First-principles data

## cubic Li₆MgTe₄ (Fd3̄m), (111) surface
HSE06, as a correction to r²SCAN+rVV10 results
HSE06 ionization potential: 5.12 eV
EA (HSE06): 1.82 eV

## tetragonal CsAl₂SbTe₂ (P4₂/mmc), (001) surface, atoms: as cut
HSE06, as a correction to r²SCAN+rVV10 results
HSE06 ionization potential: 1.20 eV
EA (HSE06): -0.48 eV

## Cs3Tb2Te2BrCl4 (Pmmn), (010) surface, against: Si
HSE06, as a correction to r²SCAN+rVV10 results
remark: 4f levels left out
HSE06 ionization potential: 5.07 eV
EA (HSE06): 2.39 eV

## Ag2Nb3O7F3 (Cc), (010) surface
HSE06, as a correction to r²SCAN+rVV10 results
HSE06 ionization potential: 7.94 eV

## trigonal BiTiSbO₆ (P312), (0001) surface, against: CdTe
HSE06, as a correction to r²SCAN+rVV10 results
HSE06 ionization potential: 5.64 eV
EA (HSE06): 2.56 eV

## CuAlSe2 (Pmc21), (010) surface
HSE06, as a correction to r²SCAN+rVV10 results
HSE06 ionization potential: 5.49 eV
EA (HSE06, most stable surface): 3.41 eV

## trigonal LiAsTeO₆ (P321), (101̄0) surface
HSE06, as a correction to r²SCAN+rVV10 results
HSE06 ionization potential: 9.86 eV

## CsLiAl4Sb2Te4 (P1), (001) surface
HSE06, as a correction to r²SCAN+rVV10 results
HSE06 ionization potential: 2.03 eV
EA (HSE06, most stable surface): 0.17 eV